crystal & symmetry & functional & remark & ΔE$_{f}$ [eV/atom] & experimental value \\
\hline
Sn$_{3}$Pb$_{3}$S$_{2}$Se$_{4}$ & P-3m1, trigonal & MS-B86bl & doubtful: it includes the strain energy of another functional's geometry & -0.4 & - \\
GaNbO4 & Pnc2 & vdW-DF-C09 & doubtful: it includes the strain energy of another functional's geometry & -2.6 & - \\
cubic TiS2 & Fd-3m & PBEsol & - & -1.4 & TiS2 (hexagonal, P-3m1): formation enthalpy = -407.1 kJ/mol (298 K) \\
TaAlO$_{4}$ & I4$_{1}$md, tetragonal & LDA & doubtful: it includes the strain energy of another functional's geometry & -3.3 & - \\
ordered Sn$_{0.25}$Si$_{0.75}$ & Imm2, orthorhombic & PBEsol & - & 0.1 & - \\
PdNb2S4TeSe & Cm & r2SCAN+D3(BJ) & - & -0.9 & - \\
Cu$_{2}$LaMgP$_{2}$ & P-3m1, trigonal & vdW-DF-C09 & - & -0.7 & - \\
Cu$_{2}$PbSrO$_{2}$Te$_{2}$ & P3m1, trigonal & HSE06 & doubtful: it includes the strain energy of another functional's geometry & -0.9 & - \\
Ti$_{2}$ZrPb$_{3}$O$_{9}$ & P4mm, tetragonal & r2SCAN & - & -2.6 & - \\
AgBa$_{2}$O$_{2}$F & R-3m, rhombohedral & r2SCAN & - & -2.5 & - \\
Al$_{6}$CoRu$_{5}$ & P4/mmm, tetragonal & r2SCAN & - & -0.7 & - \\
InGa7P8 & R3m & SOGGA & doubtful: it includes the strain energy of another functional's geometry & -0.3 & - \\